Simulation summary

According to r2SCAN+rVV10, silicon (100)-(2×1) whose dimers each hold one OH and one hydrogen, all OH on the same side of the row, after 2.5 OH per nm² are replaced by fluorine (1.18 nm² cell) (remark: from a provisional projection) has a mean ICOHP of the intact back bonds to Si before the modification (surface Si bonded to 1 F of the added atoms) of -5.39 eV and a mean ICOHP of the intact back bonds to Si after the modification (surface Si bonded to 1 F of the added atoms) of -5.48 eV.